{"compound": "Zn2In(BO3)Br2", "space_group": "R3", "method": "at 0 K, r2SCAN", "maximum rij^S [pm/V]": 24.07, "clamped n³r along the optimal direction [pm/V]": 138.1, "highest ratio of constant-strain n³r to relative permittivity along the field [pm/V]": 12.26}
{"compound": "tungstic oxide", "space_group": "P31m", "method": "at 0 K, r2SCAN", "maximum rij^S [pm/V]": 22.82, "largest n³r at constant strain [pm/V]": 221.9, "constant-strain n³r normalised by the permittivity along the field for the most favourable direction [pm/V]": 17.76}